NbCuZn [Cmcm]; DFT (PBEsol); bulk elastic modulus 169 GPa
NbAsP [No. 2]; r2SCAN meta-GGA; cell volume per atom 17.2 Å3/atom
MgBe2As2 [No. 164]; PET-OMat-S (machine-learned potential) (remark: without LO-TO splitting); maximum zone-center phonon frequency (no LO-TO splitting) 448 1/cm
Ge2Pb5C [No. 25]; HSE06 hybrid DFT (remark: doubtful: it relaxed to a cell whose proportions differ from the given one's by over 8%); bulk elastic modulus 35 GPa
K2V2Br5Cl [No. 38]; BLYP+U (remark: not the ground state); magnetic moment per atom 0.60 μ_B/atom
In2Ga4P3Bi3 [No. 156]; r2SCAN meta-GGA; formation energy from the elements -0.12 eV per atom
In5NP4 [No. 82]; PET-OMAD-S (machine-learned potential) (remark: without LO-TO splitting); maximum zone-center phonon frequency (no LO-TO splitting) 477 1/cm
ZnRh3 [No. 139]; DFT (PBEsol); ρ(300 K) 10.8 micro-ohm cm
Ti4CN3 [No. 47]; DFT (PBEsol); wavenumber of the lowest-lying optical phonon at the Brillouin zone centre (negative if imaginary) 185.2 1/cm; electron-phonon coupling parameter 0.539; electron mean free path (EMFP) at 300 K 5.471 nm
Y4HfRu [P4/mmm], on the lattice of Sc4HfRu; r2SCAN+rVV10; DOS near E_F (about ±0.2 eV) 0.930 states/eV per atom
VNb2 [No. 164]; PET-OMat-S (machine-learned potential); elastic constant C11 177.2 GPa; elastic constant C12 167.1 GPa; elastic constant C13 152.1 GPa; elastic constant C33 194.7 GPa; elastic constant C44 24.53 GPa
RaSrBiAsO6 [R3]; SCAN (remark: doubtful: it includes the strain energy of another functional's geometry); formation energy from the elements -2.11 eV per atom
Sr2Ca2Sb2S [No. 139]; r2SCAN meta-GGA; wavenumber of the lowest-lying optical phonon at the Brillouin zone centre (negative if imaginary) 48.47 1/cm
ZrTiSi [No. 139]; PET-OMat-S (machine-learned potential); isotropic shear modulus μ (Hill approximation) 65.34 GPa; E_VRH 167.0 GPa; elastic constant C11 174.0 GPa; elastic constant C12 116.8 GPa; elastic constant C13 74.36 GPa; elastic constant C33 249.2 GPa
CoAuSn4 [No. 123]; HSE06 hybrid DFT; wavenumber of the lowest-lying optical phonon at the Brillouin zone centre (negative if imaginary) 62.53 1/cm
Ni2Al2Ge [No. 164]; HSE06 hybrid DFT; DOS near E_F (about ±0.2 eV) 0.194 states/eV per atom; isotropic shear modulus μ (Hill approximation) 88.28 GPa; E_VRH 221.3 GPa; elastic constant C11 259.5 GPa; elastic constant C12 117.7 GPa; elastic constant C13 76.72 GPa